Simulation summary

| Crystal | Symmetry | Case | Functional | Remark | Result |
|---|---|---|---|---|---|
| Zn-doped Ge (Fd-3m, 3.12 at.% substitutional Zn, 1.4×10²¹ cm⁻³) | - | regularly spaced neutral dopants, constrained to the pristine r2SCAN cell, no SO coupling, CBM assigned to the L point | r²SCAN | not checked against measurements | M_rms·V_cell for dopant scattering of holes (q = 0.78 Å⁻¹, states 0.40 eV from E_v) 150 eV Å³ |
| scission of Al(C2H5)2Br* into Al(C2H5)Br* and C2H5* on Al-terminated ZrAl3 (110) in the D0₂₃ (ZrAl3-type) structure | - | - | harmonic transition-state theory on RPBE//rev-vdW-DF2 | no saddle, as the path falls straight to the products | log10 of the forward rate coefficient in s⁻¹ at 200 °C 12.5; log10 of the forward rate coefficient in s⁻¹ at 300 °C 12.5; log10 of the forward rate coefficient in s⁻¹ at 400 °C 12.4; base-10 logarithm of the per-site reverse rate constant in s⁻¹ at 300 °C and unit coverages 8.8; log10 of the reactive sticking coefficient at 300 °C -1.1 |
| amorphous Ga-Zn-O with Ga:Zn = 2:1 | - | O atom (bonded to 3 Ga; 3.74 Å from the defect) at interstitial H (charge -1; as a hydroxyl; nearest metals Zn at 2.3 Å, Ga at 2.4 Å, Zn at 2.9 Å, Ga at 2.9 Å and Ga at 3.1 Å) | HSE06 on r2SCAN geometries | such values missed their lab check; a learned potential made the glass; metals trap two of the electrons; includes a lasting rearrangement of the glass | C_Q(¹⁷O) 5.49 MHz |
| polar o-phase (Pca21) ZrO2 (001) film with 6 layers of metal ions and vacuum on both sides | - | polar axis c, 1×2 cell, with 2 × (OH⁻ added on the positive face and H⁺ added on the negative face), doped with 1 N for O and 1 F for O per 53 Å² cell, dopants in the middle layers | r2SCAN+rVV10 | not checked against measurements; sensitive to the arrangement of H; the k-mesh can miss a band edge | IP of the P+ surface 6.20 eV; IE of the P⁻ face 5.42 eV; EA of the positively polarized surface 2.70 eV; electron affinity of the negative polar surface 1.92 eV; theoretical bandgap energy (counting any surface states) 3.50 eV |
| splitting of CHCCHCHCHC* into CHCHCHC* and CHC* on the (010) face of NiSi terminated by nickel and silicon (b the shortest axis, c the longest) | - | - | optB88-vdW//rev-vdW-DF2 | not checked against measurements; the surface itself rearranges | energy of reaction with all species adsorbed separately 0.62 eV |
| gaseous BCl2(AsH3) | - | name: (arsine)dichloroboron | binary-encounter-Bethe (BEB) theory on G0W0 levels//ωB97X-D3(BJ) | not checked against measurements | electron-impact ionisation rate coefficient for Maxwellian electrons at kT = 2 eV 9.5e-16 m³/s; electron-impact ionisation rate coefficient for Maxwellian electrons at kT = 3 eV 5.2e-15 m³/s; electron-impact ionisation rate coefficient for Maxwellian electrons at kT = 5 eV 2.7e-14 m³/s; electron-impact ionisation rate coefficient for Maxwellian electrons at kT = 10 eV 1.2e-13 m³/s |
| amorphous Ga-Zn oxide (Ga:Zn = 5:1) | - | O atom (of those within 4 Å) whose 1s level changes most at an O vacancy (charge 0) | r²SCAN | such values missed their lab check; a learned potential made the glass; some sites include a lasting rearrangement of the glass | size of the quadrupole coupling C_Q of ¹⁷O, mean over the 7 sites where it's bonded to 3 Ga 4.96 MHz; average absolute ¹⁷O quadrupole coupling constant C_Q for the 3 sites where O is bonded to 3 Ga and 1 Zn 2.10 MHz |
| amorphous In-Ga-O with In:Ga = 1:1 | - | In atom (bonded to 5 O; 3.39 Å from the defect) at an O vacancy with one H 3.0 Å away (charge +1; as H on metal; the missing O was bonded to 2 In and 2 Ga; the metals nearest to the vacant site are In at 2.2 Å, Ga at 2.4 Å, Ga at 2.4 Å, In at 2.8 Å and Ga at 3.4 Å) | HSE06 on r2SCAN geometries | such values missed their lab check, which had only other elements; a learned potential made the glass | ¹¹⁵In NQCC (C_Q) -178 MHz |
| stibnite Sb2S3 | Pnma | Ar interstitial defect | DD-RSH-CAM | the guest may have taken a host atom's site; this charge state isn't settled | shortest Ar–S bond length, q = +2 3.12 angstrom |
| amorphous In-Zn-O with In:Zn = 5:1 | - | hydroxyl's H at interstitial H (charge -1; with two electrons trapped on metals) | LAK on r2SCAN geometries | such values missed their lab check, which had only other elements; a learned potential made the glass; most sites may ionize in a larger cell; some sites aren't minima in HSE06; most sites include a lasting rearrangement of the glass; most sites are probably less stable than at charge +1 | avg. absolute ²H QCC (C_Q, 29 sites) 0.212 MHz; minimum magnitude of the ²H quadrupolar coupling constant C_Q over 29 sites 0.096 MHz; maximum magnitude of the ²H quadrupolar coupling constant C_Q over 29 sites 0.284 MHz; site-to-site variation in the absolute ²H quadrupole coupling constant C_Q (1σ, 29 sites) 0.054 MHz; average absolute value of C_Q(²H) across the 7 O–H sites whose O has 2 In and 1 Zn bonded neighbors 0.199 MHz; mean ²H abs(C_Q), 12 sites whose O is bonded to 3 In 0.225 MHz |
| Ta at the coincidence-site interface formed by Ru(0001) and wurtzite-type AlN(000-1) with N termination | - | 1 solute per 0.76 nm², 4:3 surface unit cell match, twist angle 30°, AlN strain 0.5% and 0.5% | r²SCAN | this method missed its lab check; an idealized interface, with no sites tried inside the AlN | Rice-Wang change in work of separation per solute atom, solute on the Ru fracture surface (negative if embrittling) 1.08 eV; change in work of separation per unit area (solute on the Ru fracture surface) 0.23 J/m^2 |
| a single Y adatom on Rh(110) | - | - | r2SCAN+rVV10 | this method missed its lab check on metal adatoms; the slab's magnetism may be an artefact | adatom binding energy relative to the free atom (negative = bound) -6.859 eV |
| interstitial Ga near the a-SiO2/a-InGaZnO4 interface in structure model 2 | - | 0.5 Å into the amorphous InGaZnO4 from interface 2, bonded to 5 O at charge +3, bonded to 1 In + 3 O at charge +1 | HSE06 | one site in one model; a metastable level; the glass itself may hold the carrier; includes a wider rearrangement of the stack; the defect moves or rebonds away from this site; not converged with the cell's size; this method missed its lab check | +2/+1 CTL referenced to the VBM of amorphous InGaZnO4 1.86 eV; depth of the (+2/+1) defect level below the conduction band edge of amorphous InGaZnO4 0.76 eV; +2/+1 CTL referenced to the VBM of amorphous SiO2 2.59 eV; depth of the (+2/+1) defect level below the conduction band edge of amorphous SiO2 4.88 eV |
| BiSbTe3 | P2/m | Er on the Sb site, alloy with ordered site occupancies | r2SCAN+rVV10 with HSE06 band edges | this method missed its lab check | only stable charge state q 0.00 e |
| α-Al2O3(0001) (hydroxylated, bridging OH: 15.3 nm⁻²) | - | band of the bend of OH bonded to two Al (mixed with the rock of CH3 bonded to Al; the 4th highest in wavenumber of 4 such; one mode per cell) at the reacting site after the step O-SiMe3* + AlMe3 → O-AlMe2* + SiMe4 (earlier: SiMe3(NMe2) binds at O-H and loses NMe2 as HNMe2), computational cell 1.4 nm² in area | rev-vdW-DF2 | not checked against measurements; the product may have lower forms; less sure, as it couples to atoms that were held | surface-normal component of the infrared intensity per cell 0.5 km/mol |
| amorphous Ga-Zn-O with Ga:Zn = 1:1 | - | O atom (neighbours Ga at 1.86 Å (which has 4 O), Ga at 1.86 Å (5 O), Zn at 2.21 Å (4 O), Zn at 2.27 Å (5 O); 2.61 Å from the defect) at an O vacancy (charge +2; the missing O was bonded to 2 Ga and 1 Zn; nearest metals Zn at 1.5 Å, Ga at 2.1 Å, Ga at 2.9 Å, Zn at 3.1 Å and Ga at 3.3 Å) | r2SCAN with half a core hole | such values missed their lab check; a learned potential made the glass; includes a lasting rearrangement of the glass | shift in the O K-edge absorption threshold with respect to the same atom without the defect -0.37 eV; O K-edge NEXAFS centroid shift referenced to the same atom without the defect -0.42 eV |
| cubic Y2O3 | Ia-3 | Hf on the Y site complexed with Al on the Y site, charge -1, C1 symmetry, local vibrational mode: the 2nd highest of 2 found about its light atoms, mainly a stretch of O-Al | PBEsol at r2SCAN's lattice | its lab check passed, but had no case like this | harmonic wavenumber ν̃ 641 cm-1 |
| amorphous Ga-Zn oxide (Ga:Zn = 1:2) | - | H atom (of a hydroxyl; nearest O at 0.971 and 2.42 Å; its O has Zn at 1.94 Å (which has 4 O), Zn at 2.04 Å (4 O), Zn at 2.14 Å (4 O)) at an O vacancy holding two H (charge +2; as one H on metal and a hydroxyl; the missing O was bonded to 1 Ga and 3 Zn; nearest metals Ga at 1.7 Å, Zn at 2.1 Å, Zn at 2.3 Å, Zn at 2.9 Å and Ga at 3.4 Å) | LAK on r2SCAN geometries | such values missed their lab check, which had only other elements; a learned potential made the glass | ²H quadrupole coupling constant C_Q 0.281 MHz; EFG asymmetry parameter η 0.06 |
| bare Ta(110) | - | ordered monolayer of the alkyne C6H10 (R-C≡CH → RCC* + ½ H2, R = butyl), 5.21 molecules per nm², 2 per cell | r2SCAN+rVV10 on rev-vdW-DF2 geometries | not checked against measurements | SAM formation energy per molecule vs the unfunctionalized surface and gas-phase precursor (negative if exothermic) -4.42 eV; work function of the bare surface 5.00 eV |
| diffusion of molybdenum in bulk iridium | - | - | RPBE | the same calculation in r2SCAN missed its lab check | substitutional Mo energy relative to the most stable Mo site there 0.00 eV; ΔE(Mo_Ir–V_Ir) vs. the lowest-energy Mo configuration there 1.51 eV |
| Al6Re | Cmcm | Al vacancy complexed with an O interstitial defect, vacancy on the 8g Al site, in a hole beside the vacant site | r²SCAN | - | defect relaxation volume (224-site supercell) 6.8 Å3; shortest defect–Al distance 1.87 angstrom; separation between the O defect and the vacancy center 3.24 angstrom |
| amorphous InGaZnO_x (In/Ga/Zn molar ratio 5/1/6) | - | In atom (neighbours O at 2.06, 2.15, 2.18 and 2.32 Å; H at 1.81 Å; nearest metal Zn at 3.10 Å; 1.81 Å from the defect) at an O vacancy with one H 2.5 Å away (charge -1; as H on metal; the missing O was bonded to 3 In; the metals nearest to the vacant site are In at 1.9 Å, In at 2.2 Å, In at 2.4 Å, In at 2.5 Å and Ga at 3.6 Å) | LAK ΔSCF on r2SCAN geometries | not checked against measurements; a learned potential made the glass; it may ionize in a larger cell; metals trap two of the electrons, and in HSE06 such forms are almost never as stable as charge +1; includes a lasting rearrangement of the glass; without the cell's charged background, about 0.2 eV higher per unit of positive charge | ΔBE(In 3d) relative to the In mean in the defect-free film 0.24 eV |
| IrAl | Pm-3m | vanadium on the Al site | r²SCAN | - | q_Bader(V) 1.22 e; magnetic moment on the V atom 1.78 Bohr magnetons; trace of the relaxation volume tensor 2.1 Å3; shortest V-Ir interatomic distance 2.62 angstrom; shortest V-Al interatomic distance 2.97 angstrom |
| reaction Ru(cymene)(tmm)* → Ru(cymene)* + tmm* on Ru(0001) precovered with 5.0 O per nm² | - | 1.59 nm² cell, cymene: p-cymene, tmm: trimethylenemethane | harmonic transition-state theory on rev-vdW-DF2 | this method missed its lab check on clean surfaces' barriers; the path may rise further; only an estimate, as no saddle converged; may be too fast, as any rise to the separated fragments isn't counted | log10 of the forward rate coefficient in s⁻¹ at 200 °C 0.4; log10 of the forward rate coefficient in s⁻¹ at 300 °C 2.6; log10 of the forward rate coefficient in s⁻¹ at 400 °C 4.2 |
| amorphous In-Zn oxide (In:Zn = 1:5) | - | O atom (bonded to 4 Zn; 1.67 Å from the defect) at interstitial H (charge +1; as a hydroxyl; nearest metals Zn at 2.3 Å, Zn at 2.4 Å, Zn at 2.5 Å, Zn at 2.5 Å and Zn at 2.8 Å) | LAK on r2SCAN geometries | such values missed their lab check; a learned potential made the glass | C_Q(¹⁷O) 2.81 MHz |
| wurtzite Al0.75Sc0.25N:Hf with 6.25% cation-site substitution and 2.08% of cation sites vacant for charge compensation | - | (0001) film, -2% biaxial strain, Al32Sc12Hf3N48 SQS cell, homogeneous polarization switching via the h-BN-like structure | HSE06 on r2SCAN+rVV10 geometries | - | theoretical bandgap energy (at the transition state) 2.80 eV |
| clean In0.5Ga0.5As(110) | - | O atom (bonded to O, and to As of the surface) of intact adsorbed O2, adsorbate coverage of 0.69 per nm² | PBEsol ΔSCF on r2SCAN+rVV10 geometries | its lab check passed, but had no case like this; the alloy is an ordered stand-in; a bond of the surface opens; less sure, as electrons probably drifted into a level that the hole pulls down | O 1s binding energy (referenced to the vacuum level of the adsorbate-free surface, calibrated to one measured line) 536.54 eV |
| SiGe:Mn (F-43m, N_Mn = 3.7×10²⁰ cm⁻³, 1.56% of Si sites) | - | ordered alloy, periodic dopants in charge state q = 0, undoped lattice parameters from r2SCAN, w/o SOC | r²SCAN | not checked against measurements; a negative gap means that bands overlap; its carriers are neither clearly free nor bound | energy separation of filled and empty bands in the doped crystal at the calculated k-points -0.397 eV |
| HfO2(-111) (monoclinic, hydroxylated, terminal OH 2.3/nm², bridging OH 2.3/nm²) | - | band of the bend of OH bonded to two Hf (the 2nd highest in wavenumber of 3 such; one mode per cell) at the reacting site before the step O-H* + HfCp2Cl2 → O-Hf(C5H5)2Cl* + HCl, computational cell 1.3 nm² in area | r2SCAN+rVV10 | not checked against measurements; other bonds also changed, which the equation doesn't show | surface-normal component of the infrared intensity per cell 57 km/mol |
| Ge–Si bond cleavage in GeH2(SiH3)-SiH3 (a cluster model of SiGe) by OH⁻ in aqueous solution | - | explicit solvation by 6 extra waters, 1 molar etchant, direct channel, not via an adduct | LC-ωPBE-D3(BJ)/SMD//B3LYP-D4 | this method missed its lab check; no saddle was found, so a constrained structure stands in for it | relative Gibbs free energy of TS1 (Ge-O bond making, Ge-Si bond breaking, 25 °C, separated reactants = 0) 129.7 kJ/mol |
| cubic Dy2O3 | - | Ni interstitial defect | r2SCAN with HSE06 band edges | a lower state may be missing; such peaks were too low in GaN | photoluminescence peak energy for radiative recombination of a valence-band hole with the defect in charge state +1 1.14 eV |
| non-crystalline SiCN hydrogenated to 21 at.% H (cell formula Si46N32C26H28) | - | reaction Si-H + HBr → Si-Br + H2 of one molecule with one Si-H bond, at one 1.49 Å bond picked for a low transition state, with the attacked Si bonded to H at 1.49, N at 1.77, C at 2.01 and C at 2.08 Å, and the leaving H to 1 Si, before the molecule comes | r2SCAN+rVV10 | the glass is a bond-switching model | q_Bader(attacked Si) 2.66 e; AIM charge on the departing hydrogen atom -0.67 e |